Computed values

Task: estimate the r2SCAN meta-GGA result for N5ScTi4 (Immm).
Answer: surface energy of the most stable facet and termination in the N-rich limit 1.45 J m-2 and Φ (lowest-energy face, lowest-energy termination, N-rich limit) 2.61 eV

Q: What does r2SCAN meta-GGA give for ScHf2N3 (P-3m1)?
A: The surface energy of the most stable facet and termination in the N-rich limit is 1.65 J m-2.

Q: What does r2SCAN meta-GGA give for N4Sc3Ta (Cmmm)?
A: The surface energy of the most stable facet and termination in the N-rich limit is 1.35 J m-2.

Task: estimate the r2SCAN meta-GGA result for GaHf3N2 (P63/mmc).
Answer: surface energy of the most stable facet and termination in the N-rich limit 1.71 J m-2 and Φ (lowest-energy face, lowest-energy termination, N-rich limit) 3.31 eV